Calculated properties

At the DFT (r2SCAN) level, CuV₂Se₂S₂ [F4̄3m] shows a log moment slope with log volume of 1.10 and a hydrostatic bulk modulus of 91.3 GPa. At the DFT (r2SCAN) level, W5Rh6Pt [Immm] shows a mean interband ε2 from 800 to 2500 nm of 71. According to DFT (r2SCAN), BaScSi [P4/nmm] has a shear modulus of 19.2 GPa, a Young's modulus of 49.5 GPa, a Poisson ratio of 0.29, a density of 3.97 g/cm³, a hydrostatic bulk modulus of 38.9 GPa and a universal anisotropy index of 1.4. At the DFT (r2SCAN) level, RaGdCuS₃ [Cmcm] shows an energy above hull of 0.0 meV/atom, a cohesive energy of 4.96 eV/atom, a density of 6.17 g/cm³ and a formation energy with spin-orbit coupling of -1.921 eV/atom. At the r²SCAN+rVV10 level, KAg₃ZrS₄ [P4̄3m] shows a nearest neighbours (Zr–S) of 2.41 Å, a nearest neighbours (Ag–S) of 2.61 Å and a nearest neighbours (K–S) of 2.98 Å. According to DFT (r2SCAN), LaYAu₂Ge₂ [P3m1] has a formation energy of -1.0 eV/atom. According to r²SCAN+rVV10, Ba₂CaAu₃Bi₄ [P4̄m2] has a states at Fermi level with spin-orbit coupling of 0.17 per eV per atom. At the r²SCAN+rVV10 level, YAsSe4 [P-1] shows a mean electron effective mass of 0.71 m_e.